Computed values

| Formula | Symmetry | Case | Theory | Remark | Surface energy σ [J/m2] | observed |
|---|---|---|---|---|---|---|
| (010) Zr2NbN3 surface | Immm | slab thickness = 4.5 Å | PET-OMat-S (machine-learned potential) | - | 1.13 | - |
| (110) CrTiHfN3 surface | I4mm | slab thickness = 8.6 Å | DFT (LDA) | doubtful: it includes the strain energy of another functional's geometry | 1.69 | - |
| FeNiSi4 | R-3m | (11-20) surface, 5.7 Å film | DFT (LDA) | doubtful | 1.94 | - |
| (10-10) ε-TaN surface | P-62m | slab thickness = 12.1 Å | PET-MAD-S 1.6 (machine-learned potential) | - | 2.86 | - |
| (11-20) ordered Cd0.5Zn0.5Te surface | P3m1 | slab thickness = 6.6 Å | DFT-PBEsol | - | 0.26 | - |
| TiSiO4 | Cmmm | (100) surface, 12.6 Å film | DFT-r2SCAN | - | 0.83 | - |
| (110) L10 AuCu surface | P4/mmm | slab thickness = 8.2 Å | EAM (force field) | - | 1.41 | - |
| CdHgZn2S4 | Cm | (010) surface, 5.9 Å film | DFT-PBE | doubtful: it includes the strain energy of another functional's geometry | 0.35 | - |
| (10-10) wurtzite CdTe surface | P63mc | slab thickness = 8.1 Å | PET-MAD-S 1.6 (machine-learned potential) | - | 0.24 | - |
| (11-20) PbAl2HfO6 surface | P-3m1 | slab thickness = 7.0 Å | DFT-PBEsol | doubtful: it includes the strain energy of another functional's geometry | 0.59 | - |
| (100) AgInSe2 surface | P4/nmm | slab thickness = 3.9 Å | DFT-r2SCAN | doubtful: it includes the strain energy of another functional's geometry | 0.12 | - |
| (11-20) SnGe2SeTe2 surface | P3m1 | slab thickness = 8.4 Å | MACE-MPA-0 (machine-learned potential) | - | 0.22 | - |
| (010) ordered In0.5Al0.5P surface | Cm | slab thickness = 4.0 Å | MACE-MPA-0 (machine-learned potential) | - | 0.55 | - |
| (100) PtPdSi surface | I-4m2 | slab thickness = 4.0 Å | DFT-PBEsol | doubtful | 1.59 | - |
| orthorhombic tridymite (SiO2) | C2221 | (110) surface, slab thickness = 4.4 Å | DFT-PBE | doubtful: it includes the strain energy of another functional's geometry | 0.53 | SiO2 (phase not stated): mean surface energy 0.307 J/m² (silica) |
| (001) Au2AgSn surface | Cmcm | slab thickness = 9.9 Å | r2SCAN+D3(BJ) | doubtful: it includes the strain energy of another functional's geometry | 0.87 | - |
| (100) ordered CoGe0.5Si0.5 surface | P21 | slab thickness = 13.5 Å | DFT-PBE | doubtful: it includes the strain energy of another functional's geometry | 1.41 | - |
| (110) LaCu2In surface | Fm-3m | slab thickness = 7.2 Å | PBE+D4 | doubtful: it includes the strain energy of another functional's geometry | 1.27 | - |
| WMoSi4 | Cmmm | (100) surface, 9.0 Å film | SevenNet-l3i5 (machine-learned potential) | - | 1.56 | - |
| AlCu | R-3m | (11-20) surface, 8.3 Å film | DFT-PBEsol | - | 1.36 | - |
| HfNbC2 | P4/mmm | (110) surface, 6.8 Å film | DFT (LDA) | doubtful: it includes the strain energy of another functional's geometry | 1.89 | - |
| (100) ordered Mg0.2Zn0.8S surface | Imm2 | slab thickness = 3.8 Å | r2SCAN+D4 | doubtful: it includes the strain energy of another functional's geometry | 0.56 | - |
| (110) MgO surface | F-43m | slab thickness = 4.9 Å | DFT-PBE | - | 1.34 | MgO (phase not stated): surface energy 1.2 J/m² (single crystal, effective cleavage initiation energy, approximate mean, precracked and tested at 77 K, double-cantilever beam cleavage) |
| (001) TiTaSi4 surface | P2/c | slab thickness = 8.3 Å | DFT-PBEsol | - | 2.69 | - |